Calculated properties

- WS4 (space group Ama2): r2SCAN+rVV10 calculated minimum direct energy gap 0.59 eV
- Al2CS (space group P-3m1): HSE06 calculated minimum direct energy gap 4.03 eV
- YCrNbO6 (space group P2/c): r2SCAN+U volume 11.3 Å³/atom
- KCrSe2 (space group R-3m): r2SCAN+rVV10 formation energy -1.13 eV atom⁻¹